DFT results

LDA run on Ti3C2O [C2/m], (010) surface, 4.5 Å film finished: electron work function = 3.7 eV